First-principles data

GGA-PBE predicts that CLi₂Se₃ in P6₃/mcm, No. 193 has a density of states within about 0.4 eV of the Fermi level of 0.181 states/eV per atom.

GGA-PBEsol gives the Sn_As defect (site 2 of 3) in As₂GaIn₃N₂ in P-4m2, No. 115 (25% Sn-doped) (remark: doubtful) a density of states within about 0.4 eV of the Fermi level of 0.240 states/eV per atom.

LDA predicts that the neutral Nb_Mo defect in MoNbW₂ in C2/m, No. 12 (32-atom supercell) has a density of states within about 0.4 eV of the Fermi level of 0.487 states/eV per atom.

PBE+D3(BJ) predicts that the neutral Vac_S defect in NbS₂ in P6₃/mmc, No. 194 (24-atom supercell) (remark: doubtful) has a density of states within about 0.4 eV of the Fermi level of 0.557 states/eV per atom.